Calculated properties

[r²SCAN] Al in Fm-3m, Fe migration by the vacancy mechanism, on Al's site, paired with a vacancy of Al (remark: this method missed its lab check on differences between solutes): activation energy of diffusion with equilibrium vacancies = 2.06 eV, activation energy of diffusion at a fixed vacancy concentration = 1.32 eV
[r²SCAN] cubic TiC in Fm-3m, Rh diffusion via vacancies, C sublattice, paired with V_C, rich limits at the elemental references or the onset of spontaneous vacancy formation, other compounds not considered (remark: this method missed its lab check; diffusion in real samples may be far faster): activation energy of diffusion with equilibrium vacancies (Ti-rich) = 2.16 eV, activation energy of diffusion with equilibrium vacancies (C-rich) = 2.96 eV
[optB86b-vdW on r²SCAN geometries] cubic RhAl in Pm-3m, Ag diffusion via vacancies, Rh sublattice, paired with V_Rh, rich limits at the elemental references or the onset of spontaneous vacancy formation, other compounds not considered (remark: the same calculation in r2SCAN missed its lab check; an upper bound; diffusion in real samples may be far faster): activation energy of diffusion with equilibrium vacancies (Rh-rich) = 4.84 eV, activation energy of diffusion with equilibrium vacancies (Al-rich) = 3.11 eV
[optB86b-vdW on r²SCAN geometries] hexagonal MoP in P-6m2, Ti diffusion via vacancies, Mo sublattice, paired with V_Mo, rich limits at the elemental references or the onset of spontaneous vacancy formation, other compounds not considered (remark: the same calculation in r2SCAN missed its lab check; a structure wasn't relaxed in its final electronic state; a saddle isn't fully relaxed; diffusion in real samples may be far faster): activation energy of diffusion with equilibrium vacancies (Mo-rich) = 6.20 eV, activation energy of diffusion with equilibrium vacancies (P-rich) = 4.83 eV
[RPBE on r²SCAN geometries] hexagonal NbSi2 in P6_222, Au diffusion via vacancies, Nb sublattice, paired with V_Nb, rich limits at the elemental references or the onset of spontaneous vacancy formation, other compounds not considered (remark: the same calculation in r2SCAN missed its lab check; an upper bound; diffusion in real samples may be far faster): activation energy of diffusion with equilibrium vacancies (Nb-rich) = 8.10 eV, activation energy of diffusion with equilibrium vacancies (Si-rich) = 6.52 eV
[r²SCAN] hexagonal MoC in P-6m2, Zn diffusion via vacancies, C sublattice, paired with V_C, rich limits at the elemental references or the onset of spontaneous vacancy formation, other compounds not considered (remark: this method missed its lab check; diffusion in real samples may be far faster): activation energy of diffusion with equilibrium vacancies (Mo-rich) = 3.48 eV, activation energy of diffusion with equilibrium vacancies (C-rich) = 3.91 eV